First-principles data

rev-vdW-DF2 predicts that the reaction CHCHCHCC* → CCHCHCC* + H* on Ru(10-11) (remark: not checked against measurements) has a Δ<sub>r</sub>E for separately adsorbed species of -0.28 eV.